Computed values

Ga-on-Hf substitutional defect near the amorphous HfO2/amorphous InGaZnO4 heterointerface (6-coordinated site (all O) in amorphous HfO2, 2.0 Å away from interface 2) was studied in HSE06 hybrid DFT (remark: one site in one model; a metastable level; involves a charge at which the stack's own anions bond to each other; not converged with the cell's size; this method missed its lab check; includes rebonding), where its ΔQ between the relaxed geometries of charge states +1 and 0 equals 14.9 amu^½ Å. Within r²SCAN on HSE06 geometries, Hf on Zr's site next to N on O's site in monoclinic ZrO2 (P21/c) (charge +2, spin 1/2, on the O site with 3 Zr at a mean 2.09 Å, about C1 symmetry, nucleus: O with 1 N at 1.38 Å and 3 Zr at 2.29 to 2.31 Å, 1.38 Å from the atom with the most spin) is found to have a ¹⁷O quadrupole coupling constant of -11.5 MHz and a spin-up minus spin-down electron count in the atom's Voronoi cell of 0.128 electrons. The reaction Si-Si + CH3OH → Si-OCH3 + H-Si of one molecule with one Si-Si bond in amorphous Si:H at 10 at.% H concentration (cell composition H12Si108) (at one 2.43 Å bond picked for a low product, with the attacked Si bonded to 4 Si, and the leaving Si to 4 Si at angles of 62°, 91° and 119° to the bond) was studied in rev-vdW-DF2 on r²SCAN+rVV10 geometries (remark: not checked against measurements; a learned potential made the glass; some cells of the glass have a lower form), where its ΔE(free molecule + empty glass → pre-reaction complex) equals 1.50 eV. Within optB88-vdW//rev-vdW-DF2, the reaction SiIOH* → OH* + SiI* on Si-terminated tetragonal MoSi2(112) (remark: the same calculation in rev-vdW-DF2 missed its lab check) is found to have an activation energy from the adsorbed reactant of 0.40 eV. One impact of a neutral 50 eV Ar atom on dimerized Si0.5Ge0.5(100) (2×1) with one Cl adsorbed on every dimer atom (θ_in = 0°, aimed 0.1 Å from the topmost atom, here Cl, along a line 0.10 Å from Cl 2.0 Å above the top and 0.75 Å from Ge in the top level, surface at 0 K, depth below the host's top atom, negative if above) was studied in r²SCAN molecular dynamics (remark: one trajectory, not a mean), where its projectile KE after 0.8 fs equals 50.01 eV, its projectile KE after 5 fs equals 49.93 eV, its projectile KE after 9.2 fs equals 48.93 eV, its projectile KE after 13.5 fs equals 42.19 eV, its projectile KE after 18.8 fs equals 12.84 eV and its projectile KE after 20 fs equals 6.58 eV. Within LAK on r²SCAN geometries, an O atom (bonded to 3 In and 1 Ga; 3.67 Å from the defect) at an O vacancy holding one H (charge +1; as H on metal; the missing O was bonded to 4 In; nearest metals In at 2.2 Å, In at 2.2 Å, In at 2.4 Å, In at 2.6 Å and In at 3.6 Å) in amorphous In-Ga-O with In:Ga = 2:1 (remark: such values missed their lab check; a learned potential made the glass) is found to have a ¹⁷O quadrupolar coupling constant C_Q of -1.49 MHz. Within binary-encounter-Bethe (BEB) theory on G0W0 levels//ωB97X-D3(BJ), gaseous Si(GeH3)F3 (name: trifluoro(germyl)silane) (remark: not checked against measurements) is found to have an electron-impact total ionization cross section (TICS) at 12 eV of 0.0165 Å², an electron-impact total ionization cross section (TICS) at 15 eV of 0.681 Å², an electron-impact total ionization cross section (TICS) at 20 eV of 2.51 Å², an electron-impact total ionization cross section (TICS) at 30 eV of 5.88 Å², an electron-impact total ionization cross section (TICS) at 50 eV of 8.82 Å² and an electron-impact total ionization cross section (TICS) at 70 eV of 9.71 Å². The reaction TiCl3* → TiCl2* + Cl* (further dissociation; following TiCl4 → TiCl3* + Cl*; the grafted Ti is bonded to four Ta of the surface) on Ta(110) clean surface (cell cross-section 1.23 nm² parallel to the surface) was studied in RPBE//r²SCAN+rVV10 (remark: not checked against measurements; its electronic state is in doubt), where its highest minimum-to-saddle barrier equals 0.31 eV, its activation energy of the reverse reaction equals -0.04 eV and its overall energy barrier (largest rise from any state to a later one) equals 0.35 eV.